MgCu$_{2}$ in R$\bar{3}$m, biaxially strained by -1.5% in the (111) plane; DFT (PBE); density of states within about 0.4 eV of the Fermi energy 0.392 states/eV per atom
FeNi3B4 in Pm; DFT (PBE); density of states within about 0.4 eV of the Fermi energy 0.448 states/eV per atom
Ta2VC3 in I4/mmm, neutral Ta vacancy, 30-atom cell; DFT (r2SCAN); density of states within about 0.4 eV of the Fermi energy 0.358 states/eV per atom
Sr3Ti2RuO9 in P-3m1; optB88-vdW; density of states within about 0.4 eV of the Fermi energy 0.219 states/eV per atom; spin polarization near E$_{F}$ -48.47 %; largest atomic spin magnetic moment 1.272 μ_B
Sn$_{4}$Si$_{4}$C$_{5}$Ge$_{3}$ in Pm, neutral Sn vacancy (V$_\text{Sn}$) (site 1 of 4), periodic cell with 32 atoms; DFT (PBEsol); density of states within about 0.4 eV of the Fermi energy 0.184 states/eV per atom
Ti$_{4}$CN$_{3}$ in Cmmm, neutral O interstitial defect (O$_\text{i}$), periodic cell with 32 atoms; DFT (r2SCAN); density of states within about 0.4 eV of the Fermi energy 0.333 states/eV per atom
NbMoN$_{2}$ in Pmm2; DFT (PBEsol); density of states within about 0.4 eV of the Fermi energy 0.387 states/eV per atom; Hill shear modulus 208.6 GPa; aggregate Young's modulus Y (VRH) 524.0 GPa; polycrystalline Poisson's ratio ν (Hill average) 0.256
Fe$_{2}$Co$_{3}$Ga in P4/mmm; DFT (PBE); density of states within about 0.4 eV of the Fermi energy 0.594 states/eV per atom; spin polarization near E$_{F}$ -36.46 %; largest atomic spin magnetic moment 2.682 μ_B
Cu in Fm-3m; PW91; density of states within about 0.4 eV of the Fermi energy 0.311 states/eV per atom; direction-averaged Drude plasma frequency 9.093 eV; product of resistivity and electron mean free path, averaged over directions 6.764 10⁻¹⁶ Ω m²; vs expt.: plasma energy 9.3 eV (bulk, Drude parameter)
TaNbW2Si8 in Cmm2; DFT (PBE); density of states within about 0.4 eV of the Fermi energy 0.247 states/eV per atom
ordered Sn$_{0.5}$Si$_{2}$Ge$_{1.5}$C in Imm2; GFN1-xTB (tight binding); density of states within about 0.4 eV of the Fermi energy 0.238 states/eV per atom; Γ-point frequency of the computational cell's topmost phonon branch 643.9 cm⁻¹; ΔE$_{mix}$ vs. Imm2 SnSi$_{4}$Ge$_{5}$ and Imm2 SnSi$_{4}$C$_{5}$ 146.4 meV atom⁻¹
ordered Ge$_{0.75}$Sn$_{0.25}$ in P3m1, neutral Sn self-interstitial (Sn$_\text{i}$), periodic cell with 32 atoms; DFT (r2SCAN); density of states within about 0.4 eV of the Fermi energy 0.176 states/eV per atom
LaCu2Si2 in I4/mmm; SCAN; density of states within about 0.4 eV of the Fermi energy 0.259 states/eV per atom
fluorite-type NbH2 in Fm-3m; DFT (PBEsol); density of states within about 0.4 eV of the Fermi energy 0.362 states/eV per atom
YRu$_{2}$Si$_{2}$ in I4/mmm, neutral Ru self-interstitial (Ru$_\text{i}$), periodic cell with 25 atoms; rev-vdW-DF2; density of states within about 0.4 eV of the Fermi energy 0.495 states/eV per atom
TiAu$_{4}$ in I4/m, vanadium replacing Ti, 16.7% V doping; WC; density of states within about 0.4 eV of the Fermi energy 0.543 states/eV per atom; spin polarization near E$_{F}$ 21.07 %; total spin magnetic moment of the cell 2.253 μ_B; largest atomic spin magnetic moment 2.228 μ_B
Mg$_{2}$Hg in Pnma, Pb replacing Hg (Pb$_\text{Hg}$), sublattice concentration 1/8; r²SCAN+rVV10; density of states within about 0.4 eV of the Fermi energy 0.324 states/eV per atom
LaYAl$_{4}$ in F$\bar{4}$3m, Zr replacing La (Zr$_\text{La}$), sublattice concentration 1/4; DFT-LDA; density of states within about 0.4 eV of the Fermi energy 0.556 states/eV per atom
Pt3Pd3GeSi2 in Amm2, Cd substituting for Pd (11-fold site), 11.1% Cd; DFT (PBEsol); density of states within about 0.4 eV of the Fermi energy 0.152 states/eV per atom
Pd$_{3}$Ru$_{2}$PtSi$_{3}$ in Amm2; DFT (PBE); density of states within about 0.4 eV of the Fermi energy 0.594 states/eV per atom
Zr6NiTe2 in P-62m; revPBE; density of states within about 0.4 eV of the Fermi energy 0.731 states/eV per atom
ZrTa2C3 in P-3m1; DFT (r2SCAN); density of states within about 0.4 eV of the Fermi energy 0.284 states/eV per atom
Mn$_{2}$CoNiP$_{2}$ in P2$_{1}$/m; DFT-LDA; density of states within about 0.4 eV of the Fermi energy 0.696 states/eV per atom; spin polarization near E$_{F}$ -33.04 %; largest atomic spin magnetic moment 2.253 μ_B
WMoTe4, P substituting for Te (site 2 of 4) in a sheet, 6.25% P; DFT (PBEsol); density of states within about 0.4 eV of the Fermi energy 0.286 states/eV per atom
MoRu3Si4 in P-6m2; AM05; density of states within about 0.4 eV of the Fermi energy 0.529 states/eV per atom
MgNiH$_{2}$ in P4/mmm, Cd replacing Mg (Cd$_\text{Mg}$), 1 in every 8, with +1% equibiaxial strain parallel to (001) in the ordered crystal's frame; DFT (PBE); density of states within about 0.4 eV of the Fermi energy 0.172 states/eV per atom
CoNiSi4 in P-1, neutral Ni vacancy, 36-atom cell; DFT (PBEsol); density of states within about 0.4 eV of the Fermi energy 0.207 states/eV per atom
ReMo₂WS₈ in Imm2, N on the S site (N_S) (site 4 of 4), doped with 6.25% nitrogen; PBE+D3(BJ) (remark: doubtful); density of states within about 0.4 eV of the Fermi energy 0.172 states/eV per atom
tetragonal chromium monoboride; DFT (PBEsol); density of states within about 0.4 eV of the Fermi energy 0.617 states/eV per atom
IrPtSi$_{2}$ in P2$_{1}$/m; DFT (PBEsol); density of states within about 0.4 eV of the Fermi energy 0.158 states/eV per atom
CsBi$_{2}$ in Fd$\bar{3}$m, Sb replacing Bi (Sb$_\text{Bi}$), 25% Sb doping; DFT (PBE) (remark: doubtful); density of states within about 0.4 eV of the Fermi energy 0.589 states/eV per atom
InGa$_{3}$Al$_{2}$As$_{2}$Sb$_{4}$ in C2; DFT (r2SCAN); density of states within about 0.4 eV of the Fermi energy 0.348 states/eV per atom